DFT results

## In₇PAs₆ (P1, no. 1), Si_As (site 2 of 6), site fraction 1/12
MACE-MPA-0+D3(BJ) (machine-learned potential) results
energy of substitution: 1.16 eV

## Al₃PdCa₂ (R3̄m, no. 166), Ga_Al, site fraction 1/12
PET-OMat-S (machine-learned potential) results
energy of substitution: -0.16 eV

## Ba2CoPtO6 (Fm-3m), Cd substituting for Co, 1 in 4
r2SCAN results
remark: not the ground state; doubtful: the run may have ended in a false, metastable or unconverged electronic or spin state
energy of substitution: 1.04 eV

## fcc elemental silver, Ru_Ag, site fraction 1/27
HSE06 results
remark: doubtful
energy of substitution: 2.22 eV

## Rh₅Mo₃ (Amm2, no. 38), Ta_Mo (site 3 of 3), site fraction 1/12
r2SCAN results
energy of substitution: -0.87 eV

## silver metaborate (I4̄2d, no. 122), P_O, site fraction 1/16
PBEsol results
energy of substitution: 3.09 eV

## monoclinic arsenic tritelluride, Be_As (6-fold site), site fraction 1/12
r²SCAN+rVV10 results
remark: doubtful
energy of substitution: 0.21 eV

## Sr2Cu4AlGe3 (C222), Ni substituting for Cu (site 3 of 3), 1 in 12
r2SCAN results
energy of substitution: -0.35 eV

## CuPd₂Ca₂ (C2/m, no. 12), Pt_Pd, site fraction 1/12
PBEsol results
remark: doubtful: it relaxed to a cell whose proportions differ from the given one's by over 8%
energy of substitution: -0.47 eV

## MnYb₂Se₄ (I4₁/amd, no. 141), Bi_Mn, site fraction 1/4
AM05 results
remark: doubtful: it includes the strain energy of another functional's geometry
energy of substitution: 1.08 eV

## InCoRhHf (I4̄m2, no. 119), Cu_Rh, site fraction 1/8
PBEsol results
energy of substitution: 1.16 eV

## ordered InP₀.₅As₀.₅ (P4/mmm, no. 123), Ge_As, site fraction 1/8
PET-OMAD-S (machine-learned potential) results
energy of substitution: 0.62 eV

## Pb₂Tl₂Se₃ (P1̄, no. 2), Sb_Pb, site fraction 1/8
PBEsol results
energy of substitution: 0.91 eV

## BaYMnS4 (P21/m), K substituting for Ba, 1 in 4
PBEsol results
energy of substitution: 2.34 eV

## AlRuSr₂O₆ (Fm3̄m, no. 225), Na_Sr, site fraction 1/8
PET-OMat-S (machine-learned potential) results
remark: not the ground state
energy of substitution: 3.47 eV

## TiAl3-type Pd₃Ta, Si_Pd (site 1 of 2), site fraction 1/27
HSE06 results
energy of substitution: 0.28 eV

## WNi6Ga (P4/mmm), In substituting for Ga, 1 in 4
PET-OMat-S (machine-learned potential) results
energy of substitution: 0.92 eV

## lithium zinc phosphate (I4̄, no. 82), Ge_P, site fraction 1/5
PBEsol results
energy of substitution: 5.31 eV

## trirutile Bi₂MgO₆, Ga_Mg, site fraction 1/4
r²SCAN+rVV10 results
energy of substitution: 1.12 eV

## Ga₂MgSiN₄ (I4̄2m, no. 121), Cd_Ga, site fraction 1/10
PBEsol results
energy of substitution: 3.70 eV

## Ti₃MgC (Pm3̄m, no. 221), Sn_Mg, site fraction 1/8
PET-OMAD-S (machine-learned potential) results
energy of substitution: -1.81 eV

## Ta3Mo8 (C2/m), W substituting for Ta (site 2 of 2), 1 in 9
r2SCAN results
energy of substitution: 0.45 eV

## Cr3C2 (Cmcm), Fe substituting for Cr (site 2 of 2), 1 in 18
r2SCAN results
energy of substitution: 1.02 eV

## In₂Ag₂Ca (Fmmm, no. 69), Sc_Ca, site fraction 1/6
r2SCAN results
remark: doubtful: it includes the strain energy of another functional's geometry
energy of substitution: 0.83 eV

## BaSi4O9 (P-6c2), Au substituting for Si (6-fold site), 1 in 8
PBEsol results
energy of substitution: 9.96 eV

## Al₃NbTi₂ (Cmmm, no. 65), Zn_Al (next to 4 Al, 2 Nb and 6 Ti), site fraction 1/18
GAM results
energy of substitution: 0.66 eV

## γ-molybdenum monocarbide, Rh_Mo, site fraction 1/18
BEEF-vdW results
remark: doubtful: it includes the strain energy of another functional's geometry
energy of substitution: 1.87 eV

## Cr₄TaSc (F4̄3m, no. 216), Hf_Sc, site fraction 1/4
r2SCAN results
energy of substitution: -0.73 eV

## pyrite-type SiN₂, F_N, site fraction 1/16
HSE06 results
energy of substitution: 0.08 eV

## SnVHf₁₀Sb₄ (C2, no. 5), W_Hf (6-fold site), site fraction 1/20
optB86b-vdW results
remark: doubtful: it includes the strain energy of another functional's geometry
energy of substitution: 1.09 eV

## Ag₃RbSe₂ (P3̄m1, no. 164), Cl_Se, site fraction 1/12
r²SCAN+D4 results
remark: doubtful: it includes the strain energy of another functional's geometry
energy of substitution: 0.64 eV

## Ga₃Zn₃Zr₂ (Pmmm, no. 47), Tl_Ga (next to 2 Ga, 6 Zn and 4 Zr), site fraction 1/12
PBEsol results
energy of substitution: 1.19 eV